NbPt2S4Se2 [C2/m], at a pressure of 3 GPa | rev-vdW-DF2 | calculated E_gap 0.00 eV